| compound | case | functional | remark | activation energy along the proposed path, from the adsorbed reactant [eV] |
|---|---|---|---|---|
| reaction Si₃H₈* → SiH₃SiH₂* + SiH₃* on Si-terminated tetragonal WSi₂(112) precovered with 9.6 CO per nm² | lateral cell area: 1.24 nm² | rev-vdW-DF2 | this method missed its lab check on clean surfaces' barriers; the surface itself rearranges; the layer rearranges into a lower form than its reference; the layer has a lower arrangement that the search missed; counts from the reactant's rearranged layer; the search may have missed a lower arrangement of the layer; may include a further rebuilding of the surface; the layer is metastable; a lower path may have been missed; no saddle, and the path may rise further | 2.77 |
| the reaction AlI3* → AlI2* + I* on Al/Ni-terminated NiAl(110) precovered with 3.0 Me-amd per nm² | 1.64 nm² cell, Me-amd: N,N'-dimethylacetamidinate | optB88-vdW//rev-vdW-DF2 | the same calculation in rev-vdW-DF2 missed its lab check on clean surfaces' barriers; a pose with a barely broken bond is lower; an adsorbed state may be short-lived; it may split as it lands; no saddle, as the path falls straight to the products | 0.40 |
| formation of SiCl₃* and H* from SiHCl₃* on the Ni/Si-terminated NiSi(111) slab with Ni preadsorbed at an areal density of 7.8 nm⁻² | lateral cell area: 1.16 nm² | optB88-vdW//rev-vdW-DF2 | the same calculation in rev-vdW-DF2 missed its lab check on clean surfaces' barriers; an adsorbed state may be short-lived; it may split as it lands; no saddle, as the path falls straight to the products | 0.14 |
| bond-breaking step MoO₂Br₂* → MoOBr₂* + O* on aluminum-precovered molybdenum (110), 14.3 Al nm⁻² | lateral cell area: 1.12 nm² | optB88-vdW//rev-vdW-DF2 | the same calculation in rev-vdW-DF2 missed its lab check on clean surfaces' barriers; an adsorbed state may be short-lived; it may split as it lands; the barrier may be far too high, as the top wasn't joined to the reactant; no saddle, as the path falls straight to the products | 0.35 |
| the reaction Ru(CH3)F4* → RuF4* + CH3* on Al/Ru-terminated RuAl(110) | - | optB88-vdW//rev-vdW-DF2 | the same calculation in rev-vdW-DF2 missed its lab check; the barrier may be far too high, as the top wasn't joined to the reactant; no saddle, as the path falls straight to the products | 0.65 |